compound, symmetry, system, functional, remark, result
NiPtBi2, P-3m1, -, HSEsol, -, average volume per atom 20.2 Å³ per atom
tetragonal Al4SnSiTe2, I-4, -, r²SCAN, -, ΔH_f -0.17 eV per atom
tetragonal Ti3Ru2Cu intermetallic, P4/mmm, -, OFR2, doubtful: it includes the strain energy of another functional's geometry, ΔH_f -0.53 eV per atom
hexagonal calcium yttrium boride CaYB4, P6/mmm, -, PET-OMat-S (machine-learned potential), -, bulk modulus B 122 GPa
trigonal Al2BP3, P3m1, -, r²SCAN, -, unit-cell parameter a 3.653 Å; lattice constant c 9.124 Å; calculated density 2.483 g cm⁻³; average nearest-neighbor distance 2.172 Å
cubic ordered PtAl0.25Ga0.75, Im-3m, -, PET-OMat-S (machine-learned potential), -, average volume per atom 15.2 Å³ per atom
orthorhombic gallium(III) telluride, Imm2, -, PBEsol, -, average volume per atom 30.6 Å³ per atom
orthorhombic tungsten titanium carbide WTi3C4, Pmm2, -, PBEsol, without LO-TO splitting, highest phonon wavenumber at q = 0 (without LO–TO splitting) 685 1/cm
Ga7P2As3Sb2, R3m, -, PET-OMAD-S+D3(BJ) (machine-learned potential), -, bulk modulus B 68 GPa
MnGa2Sn6, P-62m, -, r²SCAN, not the ground state, average volume per atom 23.7 Å³ per atom
ZrCoNiSi2, I-4m2, "+2% uniaxial strain along [001], other dimensions held", LDA, -, calculated E_gap 0.00 eV
rhombohedral indium aluminum phosphide In3Al4P7, R3m, -, SOGGA11, -, average volume per atom 22.7 Å³ per atom